Computed values

- gaseous WO(OMe)⁻, triplet, anion of: methoxooxotungsten: ωB97M-V//ωB97X-D3(BJ) (remark: the singlet is spin-contaminated, so the true gap is probably about twice this; a ground state's spin is unsure) electronic energy of the singlet relative to the triplet 0.36 eV
- titanium at the (110) twist boundary (Σ3) of bcc molybdenum, solute in place of Mo, solute density per area 4.75 nm⁻²: LAK + Landauer transport (remark: the same calculation in r2SCAN missed its lab check on pure metals' clean boundaries; the solute hardly binds there; the solute's site lies off the boundary plane; the solute changed the boundary's structure; may not be converged) specific resistance added to the clean boundary's 0.289 fΩ m², specific resistance 1.08 fΩ m², mean electron reflection probability 54.6 %, Landauer conductance per area 0.5052 ×10¹⁵ S/m²
- tetragonal ZrO2:La,Ta (P42/nmc, 6.25% La and 6.25% Ta relative to all cations), fully relaxed Zr28La2Ta2O64 supercell, one special quasi-random structure: DFT (r2SCAN) (remark: not checked against measurements) shortest edge of the pseudocubic cell 5.126 Å, middle edge of the pseudocubic cell 5.131 Å, longest edge of the pseudocubic cell 5.275 Å
- Si40C44H60 model of a-SiC:H at 42 at% H, one Xe atom: r²SCAN on r²SCAN+rVV10 geometries (remark: not checked against measurements; the glass is a bond-switching model; in some cells the top is approximate, as no saddle converged) barrier to permeation (highest point of the easiest path through the glass, relative to the free gas, median over 5 cells) 4.07 eV, barrier to diffusion (highest point of the easiest path through the glass, relative to the lowest site, median over 5 cells) 3.29 eV
- an intermediate of the gas-phase ligand exchange AlF3 + AlH3 → AlHF2 + AlH2F, singlet, with both the old and the new bonds: ωB97X-D3(BJ) entropy at 298 K and 1 bar relative to the separated reactants -139.4 J/(mol K), Al-Al distance (additional bond between the two reactants) 2.66 Å, Al-Al Mayer bond order (additional bond between the two reactants) 0.21, total Hirshfeld charge on the first reactant's atoms -0.10 e
- 3C-silicon carbide, point defect Ga_{C}, defect density 1e20 cm-3, +2 charge state, 3 unpaired spins, electron-phonon scattering not included: r²SCAN + T-matrix and Boltzmann transport (remark: this method missed its lab check on dopants that give free carriers; the defect's scattering is probably a little low; leaves out scattering by the defect's spin or reorientation) mean phonon-defect scattering rate from the force-constant change alone (2 THz) 0.20 ns⁻¹, mean phonon-defect scattering rate from the force-constant change alone (3 THz) 1.1 ns⁻¹, mean phonon-defect scattering rate from the force-constant change alone (4 THz) 4.1 ns⁻¹, mean phonon-defect scattering rate from the force-constant change alone (6 THz) 84 ns⁻¹, mean phonon-defect scattering rate from the force-constant change alone (8 THz) 160 ns⁻¹, mean phonon-defect scattering rate from the force-constant change alone (12 THz) 100 ns⁻¹
- aqueous ligand exchange [RhCl(H2O)5]²⁺ + Cl⁻ → [RhCl2(H2O)4]⁺ + H2O: LC-ωPBE-D3(BJ)/SMD//B3LYP-D4 with no outer waters (remark: the same calculation in ωB97M-V/SMD missed its lab check; the method's mean absolute error on like measurements is 8.8 log units) log10 of the binding constant at 25 °C 13.9
- β-silicon nitride, point defect Os_{Si}, total magnetic moment 2 μB for q = -4 and 1 μB for q = -5, metastable configuration at q = -4: DD-r²SCAN (remark: one charge is never the lowest (negative U); an unsure charge correction) transition level above valence band (-4/-5) 4.79 eV, transition level below conduction band (-4/-5) 2.16 eV
- the gas-phase dissociative electron attachment e⁻ + CH2FCH=CH2 → allyl⁻ + F, parent molecule: 3-fluoropropene, allyl: allyl radical: CCSD(T)//ωB97X-D3(BJ) (remark: not checked against measurements) thermochemical threshold energy at 0 K 3.67 eV
- gaseous Si(NH2)(NMe2)3: PBE0-D3(BJ) dipole moment 0.59 D, HOMO energy -5.91 eV, calculated HOMO-LUMO gap 5.64 eV, zero-point energy 722.9 kJ/mol, standard entropy at 298 K 527 J/(mol K), harmonic wavenumber of the strongest infrared band 2970 cm-1
- amorphous multicomponent oxide with In, Ga and Zn cations in a mole ratio of 5:1:3, O atom (bonded to 1 In, 1 Ga and 2 Zn at 1.90 to 2.24 Å), defect-free, melt-quenched sample 4: DFT (r2SCAN) (remark: such values missed their lab check; a learned potential made the glass) quadrupole coupling C_Q of ¹⁷O 2.49 MHz, field-gradient asymmetry η 0.82
- reaction Ti(N(CH3)2)(NH2)(Cp)* → Ti(NH2)(Cp)* + N(CH3)2* on N/Ti-terminated TiN(100): RPBE//rev-vdW-DF2 activation barrier from the adsorbed reactant 1.40 eV